r2SCAN predicts that orthorhombic K2CuF4 in Cmce has a conduction-band density-of-states effective mass of 14 m₀, a conduction-band effective DOS at 300 K of 1.4e+21 per cm³, a separation between the lowest conduction band and the next one of the same spin of 0.00 eV, a separation between the spin-up and spin-down conduction band minima of 2.72 eV, a hole effective mass m_h* of 4.5 m₀ and a hole DOS mass m_dh of 13 m₀. r2SCAN gives hexagonal YAuSi in P63/mmc an Au–Si nearest-neighbor distance of 2.45 Å and an Y–Au nearest-neighbor distance of 3.16 Å. r2SCAN+U shifted to the HSE06 gap predicts that monoclinic Rb3U2Ge2O11 in P21/c has a static index of refraction (electronic only) of 1.75, an ion-clamped dielectric constant of 3.06, a refractive index n (λ = 589 nm) of 1.78, a double refraction at long wavelengths of 0.046, a birefringence Δn at 589 nm of 0.054 and a reciprocal dispersive power of 37. r2SCAN predicts that rhombohedral La2YCo9 in R-3m has a magnetization of 0.75 T and a Fermi-level spin polarization of -51 %. r2SCAN+rVV10 predicts that orthorhombic Ba2BiSb in Amm2 has a real part of the dielectric function at 633 nm of 14 and an imaginary permittivity ε″ at 633 nm of 10. r2SCAN gives orthorhombic La6Cu2Al in Immm a lanthanum 5d density of states at the Fermi energy per eV per lanthanum atom of 1.33, a lanthanum 4f density of states at the Fermi energy per eV per lanthanum atom of 0.14, a copper 3d density of states at the Fermi energy per eV per copper atom of 0.12 and an aluminum 3p density of states at the Fermi energy per eV per aluminum atom of 0.43. r2SCAN gives trigonal Mn2Ga2Si in P-3m1 a second-order elastic constant C11 of 195 GPa, a second-order elastic constant C12 of 108 GPa, a second-order elastic constant C13 of 42.7 GPa, a second-order elastic constant C33 of 241 GPa, a second-order elastic constant C44 of 58.2 GPa and a second-order elastic constant C14 of -22.6 GPa. r2SCAN predicts that rhombohedral Sn4(PO4)3 in R3c has a number of 2p electrons per oxygen atom in filled states of 5.0 and an E_F-referenced center of mass of the occupied O 2p partial DOS of -3.76 eV. r2SCAN gives tetragonal Ni4Pt3 in I4/mmm an intraband plasma frequency of 6.32 eV, a root mean square (RMS) electron velocity on the Fermi surface of 4.93 ×10⁵ m/s, a product of resistivity and mean free path of 7.51 ×10⁻¹⁶ Ω m², a minimum unscreened plasma frequency of 5.27 eV, a Drude plasma energy (maximum over directions) of 6.79 eV and a product of resistivity and electron mean free path along the most favourable axis of 6.44 ×10⁻¹⁶ Ω m². r2SCAN shifted to the HSE06 gap gives monoclinic double perovskite Sr2InNbO6 a lowest photon energy with direct absorption coefficient α_dir ≥ 1 μm⁻¹ of 5.48 eV, a calculated absorption onset energy minus bandgap of 0.20 eV, a lowest photon energy with direct absorption coefficient α_dir ≥ 10 μm⁻¹ of 5.55 eV, an α_dir(589 nm) of 0.00 per μm and an ideal solar cell efficiency for a 0.5 μm thick absorber with direct absorption only of 0.0 %. HSE06 gives tetragonal GdTbZn2As2O2 in P4mm (remark: 4f levels left out) a calculated bandgap energy of 1.76 eV. r2SCAN predicts that orthorhombic Sc3Ta3Ru10B4 in Amm2 has a ρλ along the worst axis of 23.7 ×10⁻¹⁶ Ω m².